Calculated properties

According to rVV10, the point defect Si_As in AsP₃ (R3m, #160) (1 in every 16 substituted) has a lattice parameter along the a axis of 3.457 angstrom, a c lattice constant of 25.16 angstrom, a mean dopant–neighbour distance over the 3 closest atoms of 2.329 angstrom and a ΔV_atom/V_atom of -1.319 %.

According to AM05, a neutral C interstitial in Cr8Ru (I4/mmm) (27-atom cell, Ru-rich) (remark: doubtful: it includes the strain energy of another functional's geometry) has a formation enthalpy of 1.28 eV.

At the LDA level, the (110) surface of Ti7Mn2 (C2/m) (11.5 Å film) shows a density of states within about 0.2 eV of the Fermi energy of 1.150 states/eV per atom.

At the vdW-DF-C09 level, HfZrRe₄ (P6₃mc, #186) (remark: doubtful: it includes the strain energy of another functional's geometry) shows an enthalpy of mixing ΔH_mix from the P63/mmc end members HfRe₂ and ZrRe₂ of -0.225 meV/atom.

At the HSE06 level, the point defect Sb_Mo (site 2 of 2) in TaMo₂ReSe₈ (Pmm2, #25) (1 in every 4 substituted) shows a net μ_spin per cell of 0.764 Bohr magnetons and a largest atomic spin magnetic moment of 0.426 Bohr magnetons.

According to r2SCAN, the point defect Oᵢ⁰ in VAu (P4/nmm, #129) (cell size N_atoms = 32) has a largest atomic shift in the host crystal of 0.348 angstrom.

According to PBEsol, Pb substituting for Ti in Ti4O5 (I4/m) (1 in 16) has a substitutional energy of 6.60 eV.

At the r²SCAN+D4 level, a neutral La vacancy in LaCu2O4 (I41/a) (28-atom cell, from the pure elements) (remark: doubtful: it includes the strain energy of another functional's geometry) shows a formation enthalpy of 11.39 eV.

At the r2SCAN level, the point defect Cl_O in Sc₂Ti₂Sn₂O (I4/mmm, #139) (1 in every 5 substituted) shows a lattice parameter along the a axis of 4.201 angstrom, a c lattice constant of 15.01 angstrom, a mean dopant–neighbour distance over the 4 closest atoms of 2.310 angstrom and a ΔV_atom/V_atom of 2.974 %.

At the HSE06 level, the point defect Sb_S (site 3 of 3) in MgLa₃AlS₇ (P6₃, #173) (1 in every 14 substituted) shows a calculated maximum gap around the Fermi energy of 1.100 eV, a calculated energy of the lowest unoccupied state relative to the highest occupied state of 0.884 eV, a net μ_spin per cell of 1 Bohr magnetons and a largest atomic spin magnetic moment of 0.440 Bohr magnetons.

At the r2SCAN level, Ta₃Nb₄Rh(110) surface (P4/mmm, #123) (9.2 Å thick layer) shows a nearest-neighbor distance averaged over all atoms of 2.730 angstrom, a z_max − z_min of the slab's atomic positions of 6.920 angstrom and a minimum interatomic distance of 2.585 angstrom.

At the r²SCAN+rVV10 level, Hf₂NiZnN(101) surface (P4/nmm, #129) (13.0 Å thick layer) shows an E_vac − EF of 4.29 eV.

According to r2SCAN, the point defect La_Al⁰ (site 2 of 4) in LaCu₄Al₈ (Immm, #71) (relative to the pure elements, supercell of 26 atoms) has a formation enthalpy of 2.26 eV.

According to SevenNet-l3i5 (machine-learned potential), CaMn₂Sb₂(112̄0) surface (P3̄m1, #164) (8.3 Å thick layer) (remark: not the ground state) has a surface formation energy of 0.51 J m⁻².

At the HSE06 level, the (11-20) surface of V3Ru4Zn (R-3m) (6.3 Å film) (remark: doubtful: it includes the strain energy of another functional's geometry) shows a surface formation energy of 2.78 J m⁻².

According to PBEsol, RhAg₂Zn₅(100) surface (I4/mmm, #139) (5.9 Å thick layer) (remark: doubtful) has a density of states within about 0.2 eV of the Fermi energy of 0.364 states/eV per atom.

According to LDA, the point defect Hg_Cd (site 2 of 2) in Mg₂CdZnS₄ (P3m1, #156) (1 in every 6 substituted) has a calculated maximum gap around the Fermi energy of 1.465 eV and a calculated energy of the lowest unoccupied state relative to the highest occupied state of 1.465 eV.

At the HSE06 level, the point defect Hᵢ⁰ in HfZrCTe (P6₃mc, #186) (relative to the pure elements, supercell of 32 atoms) (remark: doubtful: it includes the strain energy of another functional's geometry) shows a formation enthalpy of 0.97 eV.

At the r²SCAN+D3(BJ) level, the point defect V_Sr⁰ in Sr₂Mg₆Zn₃ (P31m, #157) (cell size N_atoms = 33) shows a density of states within about 0.4 eV of the Fermi energy of 0.579 states/eV per atom.

According to optPBE-vdW, a film, in (001) orientation, of silver ferrite (AgFeO₂) (~10 Å thick, indexed on the ordered crystal's axes, outermost Ag replaced by Cu) has a total magnetic moment per atom of 0.78 μB per atom.

According to LDA, the point defect Ga_Hg (2-fold site) in Hg₂OCl (P1̄, #2) (1 in every 16 substituted) (remark: doubtful: it includes the strain energy of another functional's geometry) has a substitutional energy of -1.19 eV.

According to r²SCAN+SOC, In5P2Sb3 (Immm) has a density of states within about 0.2 eV of the Fermi energy of 0.498 states/eV per atom.

At the SevenNet-0 (machine-learned potential) level, PtPdNi₂ (R3̄m, #166) shows a lowest zone-centre optic mode frequency (negative when imaginary) of 52.17 cm-1.

At the r²SCAN+D3(BJ) level, a 2D slab of Cu₂SnCl₆ (R3, #146) (4-layer) (remark: doubtful) shows a CBM depth below vacuum of 5.04 eV.

At the mBEEF level, K₂HSBr(010) surface (P2₁/m, #11) (14.4 Å thick layer) shows a CBM depth below vacuum of 1.52 eV.

At the AM05 level, a sheet of Hf2ZrTiTe8 (remark: doubtful) shows an E_vac − EF of 4.86 eV.

According to v2-sregTM, the (100) surface of MnCo (Pmma) (9.7 Å film) has an E_vac − EF of 5.37 eV.

At the AM05 level, TcPdO₄ (P2₁/c, #14) shows a calculated electronic band gap of 0.00 eV.

At the r²SCAN+D3(BJ)-ATM level, a 2D slab of ZrSSe (Pmn2₁, #31) (1 layer thick) shows an ionization potential of 6.27 eV.

At the HISS level, the point defect Hᵢ⁰ in Cu₄Al₃ (R3̄, #148) (cell size N_atoms = 28) shows a density of states within about 0.4 eV of the Fermi energy of 0.145 states/eV per atom.

According to HSE03, Nb₂MnPd(110) surface (P4/mmm, #123) (6.1 Å thick layer) (remark: doubtful: it includes the strain energy of another functional's geometry) has a surface formation energy of 2.25 J m⁻².

According to HSE06, PtNi₄Cu₄(100) surface (I4/mmm, #139) (3.8 Å thick layer) (remark: doubtful: it includes the strain energy of another functional's geometry) has a surface formation energy of 1.16 J m⁻².